At the r2SCAN+rVV10 level, amorphous HfScOxNy (Hf:Sc = 65:35, O:N = 50:50) (remark: a learned potential made the glass) shows a Cahill-Pohl minimum thermal conductivity at 300 K of 0.98 W m-1 K-1, a high-temperature k_min from the Cahill model of 1.1 W m-1 K-1, a longitudinal sound velocity of 5.31 km s⁻¹ and a v_T of 2.81 km s⁻¹.

According to r2SCAN+rVV10, amorphous Si0.59Mg0.41O1.59 (remark: a learned potential made the glass) has a mass density of 2.65 g/cm3.

At the r2SCAN+rVV10 level, amorphous Sn0.8Zr0.14Ge0.06O2 (remark: a learned potential made the glass) shows a mass density of 6.32 g/cm3.

At the HSE06 level, H on O's site in amorphous TiO2 (mean over sites, Fermi level at the valence band's top, against H2 molecules and O2 molecules) (remark: this method failed its lab check; a learned potential made the glass) shows a ΔE_f (charge state +1) of 0.46 eV and a ΔE_f (charge state 0) of 4.11 eV.

At the HSE06 level, Yb on Hf's site in amorphous HfO2 (remark: this method missed its lab check; a learned potential made the glass; often inside a band) shows a SD of vertical charge transition level from E_VBM across defect sites (q: -1 → -2) of 0.27 eV.

At the r2SCAN level, chlorine on the oxygen site in amorphous O0.6Y0.4 (site mean, ε_F = ε_VBM, chemical potentials taken from the total energies of the Cl2 and O2 molecules) (remark: the same calculation in HSE06 failed its lab check; a learned potential made the glass) shows a ΔE_f (charge state +1) of -0.14 eV, a ΔE_f (charge state 0) of 3.63 eV and a ΔE_f (charge state -1) of 7.47 eV.

According to r2SCAN+rVV10, amorphous C0.38Si0.24B0.2N0.18 (3.048 g/cm3) (remark: a learned potential made the glass) has a Cahill-Pohl minimum thermal conductivity at 300 K of 1.8 W m-1 K-1, a high-temperature k_min from the Cahill model of 3.3 W m-1 K-1, a longitudinal sound velocity of 11.8 km s⁻¹ and a v_T of 6.74 km s⁻¹.

At the r2SCAN+rVV10 level, amorphous Si0.71Ba0.29O1.71 (remark: a learned potential made the glass) shows a phonon heat capacity C_v(500 K) in the harmonic approximation of 0.634 J/(g K) and a phonon heat capacity C_v(600 K) in the harmonic approximation of 0.669 J/(g K).

At the r2SCAN+rVV10 level, amorphous HfSiZrOxNy (Hf:Si:Zr = 47:31:22, O:N = 67:33) (remark: a learned potential made the glass) shows a phonon heat capacity C_v(500 K) in the harmonic approximation of 0.418 J/(g K) and a phonon heat capacity C_v(600 K) in the harmonic approximation of 0.436 J/(g K).

According to r2SCAN+rVV10, amorphous Ge13Te52S35 (remark: a learned potential made the glass) has a phonon heat capacity C_v(100 K) in the harmonic approximation of 0.197 J/(g K), a phonon heat capacity C_v(150 K) in the harmonic approximation of 0.231 J/(g K), a phonon heat capacity C_v(200 K) in the harmonic approximation of 0.250 J/(g K), a phonon heat capacity C_v(250 K) in the harmonic approximation of 0.261 J/(g K), a phonon heat capacity C_v(300 K) in the harmonic approximation of 0.268 J/(g K) and a phonon heat capacity C_v(400 K) in the harmonic approximation of 0.276 J/(g K).

At the r2SCAN level, amorphous Ti42Ta30Ge28 oxide (remark: a learned potential made the glass) shows a static relative permittivity of 17.794.

At the r2SCAN+rVV10 level, amorphous Al43Ge42Si10Ga5 oxide (remark: a learned potential made the glass) shows a phonon heat capacity C_v(100 K) in the harmonic approximation of 0.223 J/(g K), a phonon heat capacity C_v(150 K) in the harmonic approximation of 0.348 J/(g K), a phonon heat capacity C_v(200 K) in the harmonic approximation of 0.451 J/(g K), a phonon heat capacity C_v(250 K) in the harmonic approximation of 0.535 J/(g K), a phonon heat capacity C_v(300 K) in the harmonic approximation of 0.602 J/(g K) and a phonon heat capacity C_v(400 K) in the harmonic approximation of 0.696 J/(g K).

According to r2SCAN+rVV10, amorphous Si–C–N–H (27 at.% Si, 48 at.% C, 10 at.% N and 15 at.% H, 2.221 g/cm3) (remark: a learned potential made the glass; this method failed its lab check; its conductivities tend to be low) has an Allen–Feldman κ at 100 K of 0.392 W m-1 K-1, an Allen–Feldman κ at 150 K of 0.607 W m-1 K-1, an Allen–Feldman κ at 200 K of 0.763 W m-1 K-1, an Allen–Feldman κ at 250 K of 0.872 W m-1 K-1, an Allen–Feldman κ at 400 K of 1.05 W m-1 K-1 and an Allen–Feldman κ at 500 K of 1.10 W m-1 K-1.

According to r2SCAN, amorphous Fe0.51Co0.36Nb0.13 (remark: a learned potential made the glass; some cells are partly ordered) has a mass density of 8.27 g/cm3.

At the r2SCAN+rVV10 level, amorphous Zn0.56Ga0.29Zr0.15O1.295 (remark: a learned potential made the glass) shows a mass density of 5.447 g/cm3, a Young's modulus E of 103.974 GPa, an avg. CN of cations of 4.616, a mean bond distance of 1.987 Å and a formation energy of -2.098 eV atom⁻¹.

At the r2SCAN with HSE06's shift level, amorphous In0.18Ag0.14Te0.68 (remark: a learned potential made the glass; this method failed a lab check: Tauc gap, between like materials) shows a calculated optical band gap E_g from the Tauc plot of 0.568 eV.